Simulation summary

r²SCAN+D3(BJ) gives W<sub>3</sub>MoSe<sub>2</sub>Te<sub>6</sub> (Pm, monoclinic) a lattice constant a of 6.147 Å, a lattice constant b of 3.445 Å, a lattice constant c of 13.92 Å, a density of 8.857 g/cm³, a mean distance to the nearest neighbour of 2.686 Å and a β of the conventional cell of 91.72 °.